Simulation summary

1. Co4CuSe8(001) surface (space group F-43m, #216), 14.6 Å thick layer: DFT (r2SCAN) average nearest-neighbour interatomic distance 2.318 angstrom, film thickness (nucleus to nucleus) 12.53 angstrom, smallest interatomic separation 2.210 angstrom
2. La2Rh3Zn(10-10) surface (space group P6_3/mmc, #194), 9.6 Å thick layer: DFT (r2SCAN) average nearest-neighbour interatomic distance 2.695 angstrom, film thickness (nucleus to nucleus) 8.268 angstrom, smallest interatomic separation 2.530 angstrom
3. hcp calcium metal(0001) surface (space group P6_3/mmc, #194), 19.2 Å thick layer: DFT (r2SCAN) average nearest-neighbour interatomic distance 3.915 angstrom, film thickness (nucleus to nucleus) 16.15 angstrom, smallest interatomic separation 3.906 angstrom
4. BaCaSn, (001)-oriented film, ≈10 Å thick, Ba → Sr substitution at the outermost Ba sites: DFT (PBEsol) average nearest-neighbour interatomic distance 3.245 angstrom, geometric thickness (center to center of the outermost atoms) 7.699 angstrom, distance from a substituted site to the nearest host atom in the film 3.351 angstrom
5. Nb6VPt(100) surface (space group I4/mmm, #139), 11.4 Å thick layer: DFT (r2SCAN) average nearest-neighbour interatomic distance 2.721 angstrom, film thickness (nucleus to nucleus) 9.190 angstrom, smallest interatomic separation 2.656 angstrom
6. Ag3Cd2BiO6 (space group C2/m), (010) surface, 15.2 Å film: DFT (r2SCAN) average nearest-neighbour interatomic distance 2.108 angstrom, film thickness (nucleus to nucleus) 13.23 angstrom, smallest interatomic separation 2.044 angstrom
7. HfTiFeIr(110) surface (space group F-43m, #216), 8.8 Å thick layer: DFT (PBEsol) average nearest-neighbour interatomic distance 2.555 angstrom, film thickness (nucleus to nucleus) 6.871 angstrom, smallest interatomic separation 2.380 angstrom
8. SrAu3 (space group R-3m), (11-20) surface, 9.3 Å film: DFT (r2SCAN) average nearest-neighbour interatomic distance 2.862 angstrom, film thickness (nucleus to nucleus) 7.188 angstrom, smallest interatomic separation 2.747 angstrom
9. TiPt3, (100) film, about 8 Å thick, with Ir for the outermost Pt: DFT (PBEsol) average nearest-neighbour interatomic distance 2.587 angstrom, geometric thickness (center to center of the outermost atoms) 5.647 angstrom, distance from a substituted site to the nearest host atom in the film 2.538 angstrom
10. Ti5In4(110) surface (space group I4/mmm, #139), 21.4 Å thick layer: DFT (r2SCAN) average nearest-neighbour interatomic distance 2.878 angstrom, film thickness (nucleus to nucleus) 20.31 angstrom, smallest interatomic separation 2.773 angstrom
11. MoPAs(010) surface (space group Cmc2_1, #36), 17.2 Å thick layer: DFT (r2SCAN) average nearest-neighbour interatomic distance 2.365 angstrom, film thickness (nucleus to nucleus) 16.26 angstrom, smallest interatomic separation 2.278 angstrom
12. InNiBi(110) surface (space group F-43m, #216), 4.5 Å thick layer: DFT (r2SCAN) average nearest-neighbour interatomic distance 2.554 angstrom, film thickness (nucleus to nucleus) 2.931 angstrom, smallest interatomic separation 2.468 angstrom
13. MgPtAs(110) surface (space group F-43m, #216), 8.6 Å thick layer: DFT (r2SCAN) average nearest-neighbour interatomic distance 2.515 angstrom, film thickness (nucleus to nucleus) 6.503 angstrom, smallest interatomic separation 2.451 angstrom
14. NbW, (111)-oriented film, ≈7 Å thick, Nb → V substitution at the outermost Nb sites: DFT (PBEsol) average nearest-neighbour interatomic distance 2.564 angstrom, geometric thickness (center to center of the outermost atoms) 5.815 angstrom, distance from a substituted site to the nearest host atom in the film 2.454 angstrom
15. alpha-ruthenium triiodide (space group R-3, #148), nanosheet, 3-layer-thick film: r²SCAN+rVV10 average nearest-neighbour interatomic distance 2.664 angstrom, geometric thickness (center to center of the outermost atoms) 15.44 angstrom, average layer-to-layer distance 6.196 angstrom
16. HfCrAl4(001) surface (space group Pmma, #51), 19.7 Å thick layer: DFT (r2SCAN) average nearest-neighbour interatomic distance 2.564 angstrom, film thickness (nucleus to nucleus) 17.48 angstrom, smallest interatomic separation 2.353 angstrom